crystal & space group & case & theory & remark & result \\
\hline
WTaN$_{2}$ & Pmm2 & +1% biaxial strain parallel to (010), zero out-of-plane strain & DFT (PBE) & - & density of states within about 0.2 eV of the Fermi level 0.398 states/eV per atom; mean Fermi velocity 5.022 10⁵ m/s \\
WZrC$_{2}$ & P$\bar{6}$m2 & - & PET-OMat-S (machine-learned potential) & - & bulk modulus 261 GPa \\
RbKNb2O6 & P4/mmm & +0.8% uniaxial strain along [001] & TPSS & doubtful & hole mass (harmonic mean over directions) 1.446 m_e \\
CoCuBaAs$_{2}$ & F222 & - & SevenNet-l3i5 (machine-learned potential) & - & formation energy -0.53 eV/atom \\